Computed values

A Hf atom (in C4H9Cl2HfO; bonded to O and 2 Cl, and to 2 O of the surface) of the adsorbed product of the step O-HfCl3* + tBuOH → O-HfCl2(OtBu)* + HCl (earlier: HfCl4 binds at O-H and loses Cl as HCl) on (101) face of alpha-cristobalite SiO2 carrying 4.9 hydroxyls per square nanometre as single silanols (surface concentration Γ = 0.61 nm⁻²) was studied in r2SCAN ΔSCF on r2SCAN+rVV10 geometries (remark: not checked against measurements; the product may have lower forms; less sure for a transition metal in a compound), where its core-level Hf 4f7/2 binding-energy shift (relative to Hf bonded to 4 Cl in gaseous HfCl4) equals -1.52 eV, its initial-state part of the Hf 4f7/2 shift (relative to Hf bonded to 4 Cl in gaseous HfCl4) equals -0.91 eV and its final-state (screening) part of the Hf 4f7/2 shift (relative to Hf bonded to 4 Cl in gaseous HfCl4) equals -0.61 eV. Within PBEsol ΔSCF on r2SCAN+rVV10 geometries, a Hf atom (in C4H13HfN2O; bonded to O and 2 N, and to 2 O of the surface) of the adsorbed product of the step O-Hf(NMe2)3* + H2O → O-Hf(NMe2)2(OH)* + HNMe2 (earlier: Hf(NMe2)4 binds at O-H and loses NMe2 as HNMe2) on hydroxylated m-HfO2(-111) slab with 2.3 singly coordinated and 2.3 bridge-bonded OH groups per nm² of surface (surface concentration Γ = 0.76 nm⁻²) (remark: not checked against measurements; the product may have lower forms; less sure for a transition metal in a compound) is found to have a core-level Hf 4f7/2 binding-energy shift (relative to Hf bonded to 4 N in gaseous Hf(NMe2)4) of 0.70 eV. A Hf atom (bonded to 4 Cl, and to 2 N of the surface) of intact adsorbed HfCl4 on amorphous Si3N4 with 4.3 NH2 and 4.3 NH per nm² (coverage 0.86 per nm²) was studied in HSE06 ΔSCF on r2SCAN+rVV10 geometries (remark: not checked against measurements; one small patch, and a learned potential made the glass; the surface is metastable, as it has a lower form; less sure, as electrons probably drifted into a level that the hole pulls down; less sure for a transition metal in a compound), where its core-level Hf 4f7/2 binding-energy shift (relative to Hf bonded to 4 Cl in gaseous HfCl4) equals -3.05 eV. A Hf atom (in Cl3Hf; bonded to 3 Cl, and to P of the surface) of the adsorbed product of the step HfCl4 → HfCl3* + Cl* on clean InP(110) slab (surface concentration Γ = 0.68 nm⁻²) was studied in PBEsol ΔSCF on r2SCAN+rVV10 geometries (remark: not checked against measurements; the product may have lower forms; less sure, as electrons probably drifted into a level that the hole pulls down; less sure for a transition metal in a compound), where its core-level Hf 4f7/2 binding-energy shift (relative to Hf bonded to 4 Cl in gaseous HfCl4) equals -2.18 eV. A Hf atom (bonded to 10 C and 2 Cl, and to Ru of the surface) of intact adsorbed HfCp2Cl2 on bare (0001)-oriented ruthenium surface (surface concentration Γ = 0.99 nm⁻²) was studied in r2SCAN ΔSCF on r2SCAN+rVV10 geometries (remark: not checked against measurements; at best metastable, as a reacted form is lower; less sure for a transition metal in a compound), where its core-level Hf 4f7/2 binding-energy shift (relative to Hf bonded to 2 Cl and 10 C in gaseous HfCp2Cl2, after adding the adsorbate-free surface's work function) equals -0.94 eV, its initial-state part of the Hf 4f7/2 shift (relative to Hf bonded to 2 Cl and 10 C in gaseous HfCp2Cl2, after adding the adsorbate-free surface's work function) equals 1.41 eV and its final-state (screening) part of the Hf 4f7/2 shift (relative to Hf bonded to 2 Cl and 10 C in gaseous HfCp2Cl2, after adding the adsorbate-free surface's work function) equals -2.35 eV. Within r2SCAN ΔSCF on r2SCAN+rVV10 geometries, a Hf atom (in Cl3Hf; bonded to 3 Cl, and to Si of the surface) of the adsorbed product of the step Si-H* + HfCl4 → Si-HfCl3* + HCl on H/Si(110) (1 ML, one H on each top Si) (surface concentration Γ = 0.80 nm⁻²) (remark: not checked against measurements; the product may have lower forms; less sure, as electrons probably drifted into a level that the hole pulls down; less sure for a transition metal in a compound) is found to have a core-level Hf 4f7/2 binding-energy shift (relative to Hf bonded to 4 Cl in gaseous HfCl4) of -2.57 eV and a final-state (screening) part of the Hf 4f7/2 shift (relative to Hf bonded to 4 Cl in gaseous HfCl4) of -2.15 eV. A Hf atom (in C9H24HfN3; bonded to 3 N, and to 2 O of the surface) of the adsorbed product of the step O-H* + Hf(NEtMe)4 → O-Hf(NEtMe)3* + HNEtMe on hydroxylated m-ZrO2(-111) at a bridging OH coverage of 4.5 nm⁻² (surface concentration Γ = 0.75 nm⁻²) was studied in HSE06 ΔSCF on r2SCAN+rVV10 geometries (remark: not checked against measurements; the product may have lower forms; less sure for a transition metal in a compound), where its core-level Hf 4f7/2 binding-energy shift (relative to Hf bonded to 4 N in gaseous Hf(NEtMe)4) equals -0.05 eV. Within RPBE ΔSCF on r2SCAN+rVV10 geometries, a Hf atom (bonded to 4 O) of gaseous tetraethoxohafnium (Hf(OEt)4) (molecule in vacuo) (remark: its lab check passed, but lacked some of these elements; less sure for a transition metal in a compound) is found to have a core-level Hf 4f7/2 binding-energy shift (relative to Hf bonded to 4 Cl in gaseous HfCl4) of -2.85 eV. A Hf atom (in C6H18HfN3; bonded to 3 N, and to 3 O of the surface) of the adsorbed product of the step Hf(NMe2)4 → Hf(NMe2)3* + NMe2* on bare rutile-phase TiO2 (110) substrate (surface concentration Γ = 0.87 nm⁻²) was studied in HSE06 ΔSCF on r2SCAN+rVV10 geometries (remark: not checked against measurements; the product may have lower forms; less sure for a transition metal in a compound), where its core-level Hf 4f7/2 binding-energy shift (relative to Hf bonded to 4 N in gaseous Hf(NMe2)4) equals 1.47 eV. A Hf atom (bonded to 4 I, and to 4 Cu of the surface) of intact adsorbed HfI4 on bare (111)-oriented copper surface (surface concentration Γ = 1.14 nm⁻²) was studied in r2SCAN ΔSCF on r2SCAN+rVV10 geometries (remark: not checked against measurements; less sure for a transition metal in a compound), where its core-level Hf 4f7/2 binding-energy shift (relative to Hf bonded to 4 I in gaseous HfI4, after adding the adsorbate-free surface's work function) equals -2.61 eV, its initial-state part of the Hf 4f7/2 shift (relative to Hf bonded to 4 I in gaseous HfI4, after adding the adsorbate-free surface's work function) equals -0.05 eV and its final-state (screening) part of the Hf 4f7/2 shift (relative to Hf bonded to 4 I in gaseous HfI4, after adding the adsorbate-free surface's work function) equals -2.56 eV. Within HSE06 ΔSCF on r2SCAN+rVV10 geometries, a Hf atom (in Cl2Hf; bonded to 2 Cl, and to 4 O of the surface) of the adsorbed product of the step O-H* + O-HfCl3* → (O)2HfCl2* + HCl (earlier: HfCl4 binds at O-H and loses Cl as HCl) on hydroxylated (0001) surface of α-Al2O3 with a bridging OH density of 15.3 nm⁻² (surface concentration Γ = 0.73 nm⁻²) (remark: not checked against measurements; the product may have lower forms; less sure for a transition metal in a compound) is found to have a core-level Hf 4f7/2 binding-energy shift (relative to Hf bonded to 4 Cl in gaseous HfCl4) of -3.73 eV. A Hf atom (in C9H24HfN3; bonded to 3 N, and to 2 Ge of the surface) of the adsorbed product of the step Hf(NEtMe)4 → Hf(NEtMe)3* + NEtMe* on clean Ge(100)-p(2×2) with buckled dimers (surface concentration Γ = 0.78 nm⁻²) was studied in r2SCAN ΔSCF on r2SCAN+rVV10 geometries (remark: not checked against measurements; the product may have lower forms; less sure, as electrons probably drifted into a level that the hole pulls down; less sure for a transition metal in a compound), where its core-level Hf 4f7/2 binding-energy shift (relative to Hf bonded to 4 N in gaseous Hf(NEtMe)4) equals 0.59 eV and its final-state (screening) part of the Hf 4f7/2 shift (relative to Hf bonded to 4 N in gaseous Hf(NEtMe)4) equals -2.34 eV. Within PBEsol ΔSCF on r2SCAN+rVV10 geometries, a Hf atom (bonded to 4 N, and to O and Ir of the surface) of intact adsorbed Hf(NMe2)4 on p(2×2)-O/Ir(111) (0.25 ML, fcc hollow) (surface concentration Γ = 0.98 nm⁻²) (remark: not checked against measurements; less sure for a transition metal in a compound) is found to have a core-level Hf 4f7/2 binding-energy shift (relative to Hf bonded to 4 N in gaseous Hf(NMe2)4, after adding the adsorbate-free surface's work function) of 0.81 eV.